Calculations on a Ga atom (bonded to 4 O at 1.82 to 1.90 Å) in amorphous In-Ga-Zn oxide (In:Ga:Zn = 1:1:4) (defect-free, quenched sample 1) with r²SCAN with semicore states (remark: such values missed their lab check; a learned potential made the glass) yield a quadrupole coupling C_Q of ⁷¹Ga of 8.2 MHz.
Calculations on a Ga atom (with a share of the trapped electrons; neighbours O at 1.88, 1.92 and 2.06 Å; nearest metal Ga at 2.61 Å; 1.63 Å from the defect) at an O vacancy (charge 0; the missing O was bonded to 3 Ga; nearest metals Ga at 1.6 Å, Ga at 1.8 Å, Ga at 2.4 Å, Zn at 2.7 Å and Ga at 3.5 Å) in non-crystalline In–Ga–Zn oxide with [In]:[Ga]:[Zn] = 1:2:1 with LAK on r²SCAN geometries (remark: such values missed their lab check; a learned potential made the glass) yield a quadrupole coupling C_Q of ⁷¹Ga of 28.6 MHz and a field-gradient asymmetry η of 0.89.
Calculations on a Ga atom (bonded to 4 O; 3.98 Å from the defect) at an O vacancy (charge 0; the missing O was bonded to 4 Ga; nearest metals Ga at 1.8 Å, Ga at 2.1 Å, Ga at 2.3 Å, Ga at 2.3 Å and Ga at 3.2 Å) in amorphous indium-gallium oxide (1:2 In:Ga) with LAK on r²SCAN geometries (remark: such values missed their lab check; a learned potential made the glass) yield a quadrupole coupling C_Q of ⁷¹Ga of -12.2 MHz.
Calculations on a Ga atom (neighbours O at 1.88, 1.92, 1.93, 1.95 and 1.97 Å; nearest metal Ga at 2.93 Å; 2.12 Å from the defect) at an O vacancy (charge +2; the missing O was bonded to 3 Ga; nearest metals Ga at 1.8 Å, Ga at 2.1 Å, Ga at 2.3 Å, In at 2.8 Å and Ga at 3.3 Å) in non-crystalline In–Ga–Zn oxide with [In]:[Ga]:[Zn] = 1:4:1 with LAK on r²SCAN geometries (remark: such values missed their lab check; a learned potential made the glass; includes a lasting rearrangement of the glass) yield a quadrupole coupling C_Q of ⁷¹Ga of -14.6 MHz and a field-gradient asymmetry η of 0.75.
Calculations on a Ga atom (bonded to 4 O; 3.79 Å from the defect) at an O vacancy holding one H (charge -1; as H on metal; the missing O was bonded to 3 In and 1 Ga; nearest metals Ga at 1.6 Å, In at 2.3 Å, In at 2.6 Å, In at 3.0 Å and In at 3.6 Å) in amorphous In-Ga oxide (In:Ga = 3:1) with LAK on r²SCAN geometries (remark: such values missed their lab check; a learned potential made the glass; it may ionize in a larger cell; metals trap two of the electrons, and in HSE06 such forms are almost never as stable as charge +1) yield a quadrupole coupling C_Q of ⁷¹Ga of -10.1 MHz.
With DFT-r2SCAN, we obtain for a Ga atom (bonded to 4 O at 1.82 to 1.89 Å) (the 2nd highest in coupling of 3 such) in low-density a-InGaZnO<sub>4</sub> (ρ = 5.24 g/cm³) (quenched structure 7, no defects) (remark: such values missed their lab check; a learned potential made the glass) a quadrupole coupling C_Q of ⁷¹Ga of 19.3 MHz and a field-gradient asymmetry η of 0.15.
With HSE06 on r²SCAN geometries, we obtain for a Ga atom (bonded to 4 O; 3.78 Å from the defect) at an O vacancy holding one H (charge +1; as H on metal; the missing O was bonded to 1 In, 1 Ga and 1 Zn; nearest metals Zn at 1.8 Å, In at 2.2 Å, Ga at 2.7 Å, Zn at 3.3 Å and Zn at 3.7 Å) in non-crystalline In–Ga–Zn oxide with [In]:[Ga]:[Zn] = 1:3:2 (remark: such values missed their lab check; a learned potential made the glass) a quadrupole coupling C_Q of ⁷¹Ga of -10.0 MHz.
Calculations on a Ga atom (bonded to 5 O; 3.00 Å from the defect) at interstitial H (charge -1; as a hydroxyl; nearest metals In at 2.7 Å, In at 2.7 Å, In at 2.9 Å, In at 3.0 Å and Ga at 3.0 Å) in non-crystalline In–Ga–Zn oxide with [In]:[Ga]:[Zn] = 3:1:1 with HSE06 on r²SCAN geometries (remark: such values missed their lab check; a learned potential made the glass; metals trap two of the electrons, and in HSE06 such forms are almost never as stable as charge +1) yield a quadrupole coupling C_Q of ⁷¹Ga of -7.3 MHz.
Calculations on a Ga atom (bonded to 4 O; 3.78 Å from the defect) (the lower in coupling of 2 such) at an O vacancy (charge 0; the missing O was bonded to 2 In and 1 Ga; nearest metals Ga at 1.4 Å, In at 1.8 Å, In at 2.3 Å, Zn at 2.7 Å and Zn at 3.4 Å) in amorphous In-Ga-Zn oxide (In:Ga:Zn = 4:2:3) with DFT-r2SCAN (remark: such values missed their lab check; a learned potential made the glass) yield a quadrupole coupling C_Q of ⁷¹Ga of 11.1 MHz and a field-gradient asymmetry η of 0.22.
With HSE06 on r²SCAN geometries, we obtain for a Ga atom (bonded to 4 O at 1.83 to 1.90 Å) in non-crystalline In–Ga–Zn oxide with [In]:[Ga]:[Zn] = 5:1:6 (quenched structure 3, no defects) (remark: such values missed their lab check; a learned potential made the glass) a quadrupole coupling C_Q of ⁷¹Ga of 17.6 MHz.
With HSE06 on r²SCAN geometries, we obtain for a Ga atom (neighbours O at 1.89, 1.92, 2.01 and 2.08 Å; H at 1.53 Å; nearest metal Ga at 2.77 Å; 1.53 Å from the defect) at an O vacancy holding two H (charge 0; as two H on metals; the missing O was bonded to 3 Ga; nearest metals Ga at 2.0 Å, Ga at 2.0 Å, Ga at 2.5 Å, Ga at 3.2 Å and Ga at 3.6 Å) in amorphous In-Ga oxide (In:Ga = 1:5) (remark: such values missed their lab check; a learned potential made the glass) a quadrupole coupling C_Q of ⁷¹Ga of -35.1 MHz and a field-gradient asymmetry η of 0.21.
Calculations on a Ga atom (bonded to 5 O at 1.82 to 2.12 Å) in non-crystalline In–Ga–Zn oxide with [In]:[Ga]:[Zn] = 3:1:2 (quenched structure 1, no defects) with LAK on r²SCAN geometries (remark: such values missed their lab check; a learned potential made the glass) yield a quadrupole coupling C_Q of ⁷¹Ga of -17.9 MHz.
With DFT-r2SCAN, we obtain for a Ga atom (bonded to 4 O; 2.79 Å from the defect) at interstitial H (charge +1; as a hydroxyl; nearest metals Ga at 2.3 Å, Ga at 2.4 Å, Zn at 2.4 Å, Ga at 2.7 Å and Ga at 2.8 Å) in amorphous gallium-zinc oxide (5:1 Ga:Zn) (remark: such values missed their lab check; a learned potential made the glass; the sign means little, as η is near 1) a quadrupole coupling C_Q of ⁷¹Ga of -19.6 MHz and a field-gradient asymmetry η of 0.99.
Calculations on a Ga atom (bonded to 4 O; 3.37 Å from the defect) at interstitial H (charge +1; as a hydroxyl; nearest metals Ga at 2.5 Å, Zn at 2.6 Å, Zn at 2.6 Å, Ga at 2.7 Å and In at 2.7 Å) in non-crystalline In–Ga–Zn oxide with [In]:[Ga]:[Zn] = 1:1:2 with LAK on r²SCAN geometries (remark: such values missed their lab check; a learned potential made the glass) yield a quadrupole coupling C_Q of ⁷¹Ga of 7.5 MHz.
Calculations on a Ga atom (bonded to 4 O; 3.12 Å from the defect) at interstitial H (charge -1; as H on metal; nearest metals Ga at 1.7 Å, Ga at 1.7 Å, Ga at 2.8 Å, Ga at 3.1 Å and Zn at 3.3 Å) in amorphous In-Ga-Zn oxide (In:Ga:Zn = 2:1:1) with LAK on r²SCAN geometries (remark: such values missed their lab check; a learned potential made the glass; usually not the lowest form at this charge; the sign means little, as η is near 1) yield a quadrupole coupling C_Q of ⁷¹Ga of 17.7 MHz.
Calculations on a Ga atom (bonded to 4 O at 1.81 to 1.90 Å) (the higher in coupling of 2 such) in amorphous gallium-zinc oxide (2:1 Ga:Zn) (quenched structure 1, no defects) with DFT-r2SCAN (remark: such values missed their lab check; a learned potential made the glass) yield a quadrupole coupling C_Q of ⁷¹Ga of 17.6 MHz and a field-gradient asymmetry η of 0.86.
Calculations on a Ga atom (bonded to 4 O; 2.73 Å from the defect) at an O vacancy holding two H (charge 0; as two H on metals; the missing O was bonded to 2 In and 1 Zn; nearest metals In at 2.1 Å, In at 2.1 Å, Zn at 2.2 Å, In at 3.2 Å and Zn at 3.2 Å) in non-crystalline In–Ga–Zn oxide with [In]:[Ga]:[Zn] = 5:1:3 with LAK on r²SCAN geometries (remark: such values missed their lab check; a learned potential made the glass) yield a quadrupole coupling C_Q of ⁷¹Ga of 15.0 MHz.
With r²SCAN with semicore states, we obtain for a Ga atom (bonded to 6 O at 1.88 to 2.17 Å) in amorphous indium-gallium oxide (1:1 In:Ga) (quenched structure 3, no defects) (remark: such values missed their lab check; a learned potential made the glass) a quadrupole coupling C_Q of ⁷¹Ga of 25.2 MHz.
With DFT-r2SCAN, we obtain for a Ga atom (bonded to 5 O at 1.86 to 2.30 Å) in amorphous indium-gallium oxide (2:1 In:Ga) (quenched structure 1, no defects) (remark: such values missed their lab check; a learned potential made the glass) a quadrupole coupling C_Q of ⁷¹Ga of -22.1 MHz and a field-gradient asymmetry η of 0.20.
With LAK on r²SCAN geometries, we obtain for a Ga atom (neighbours O at 1.87, 1.90 and 2.00 Å; H at 1.58 Å; nearest metal In at 3.05 Å; 1.58 Å from the defect) at an O vacancy holding one H (charge +1; as H on metal; the missing O was bonded to 1 In and 2 Ga; nearest metals Ga at 1.8 Å, In at 2.3 Å, Ga at 2.7 Å, In at 3.6 Å and In at 3.6 Å) in non-crystalline In–Ga–Zn oxide with [In]:[Ga]:[Zn] = 4:1:1 (remark: such values missed their lab check; a learned potential made the glass) a quadrupole coupling C_Q of ⁷¹Ga of 29.2 MHz and a field-gradient asymmetry η of 0.39.
With LAK on r²SCAN geometries, we obtain for a Ga atom (neighbours O at 1.88, 1.88, 1.89, 1.94 and 2.20 Å; nearest metal Ga at 3.05 Å; 3.13 Å from the defect) at interstitial H (charge +1; as a hydroxyl; nearest metals Ga at 2.3 Å, Ga at 2.4 Å, Ga at 2.5 Å, Ga at 2.7 Å and Ga at 3.1 Å) in amorphous Ga2O3 (remark: such values missed their lab check; a learned potential made the glass) a quadrupole coupling C_Q of ⁷¹Ga of -20.9 MHz and a field-gradient asymmetry η of 0.75.